Task: estimate the SG4 result for Cl on the P site in chalcopyrite-type ZnSiP₂ (1 out of 16).
Answer: substitution energy 1.4 eV

Task: estimate the GGA-PBEsol result for Bi on the Ge site in La₃GeS₂ (P-3m1, trigonal) (1 out of 4).
Answer: substitution energy -0.2 eV